[r2SCAN with HSE06 band edges] As3SbSi2Zn2 in C2, oxygen at the arsenic position, 4c site (0.25, 0.27, 0.74): emission width at 300 K (electron capture at charge 0) = 0.24 eV
[r2SCAN+rVV10 with HSE06 band edges] Au2O10Se3 in Cmc21, cobalt at the gold position: emission width at 300 K (electron capture at charge +1) = 0.42 eV
[DFT-HSE06] B1 magnesium oxide, nitrogen at the oxygen position: emission width at 300 K (electron capture at charge 0) = 0.77 eV
[r2SCAN with HSE06 band edges] orthorhombic magnesium tin nitride, cobalt at the tin position: emission width at 300 K (hole capture at charge -1) = 0.38 eV
[r2SCAN with HSE06 band edges] AlB6O18Sr6Y in R-3, nitrogen at the oxygen position, 18f site, fractional coordinates 0.03, 0.87, 0.15: emission width at 300 K (electron capture at charge 0) = 0.76 eV
[DFT-HSE06] CuAu-ordered AlAs2Ga, gallium monovacancy (remark: further charges may be stable): emission width at 300 K (electron capture at charge -1) = 0.25 eV
[r2SCAN with HSE06 band edges] alpha-magnesium pyrovanadate, oxygen interstitial: emission width at 300 K (hole capture at charge -2) = 0.63 eV
[r2SCAN with HSE06 band edges] MgBeO2 in Pna21, Li on Be's site (remark: further charges may be stable): emission width at 300 K (electron capture at charge 0) = 0.82 eV